Simulation summary

When ordered Sn₀.₅Si₀.₅C in Pmm2 is calculated with rev-vdW-DF2, the electronic density of states near the Fermi level (within about 0.2 eV) is 0.340 states/eV per atom and the average Fermi velocity is 6.531 10⁵ m/s.

When MnFe₂Si in Pm3̄m is calculated with r2SCAN meta-GGA (remark: not the ground state), the largest local magnetic moment (spin contribution) is 3.473 μB and the relative energy E_rel (reference: Fm3̄m ordering) is 97.40 meV atom⁻¹.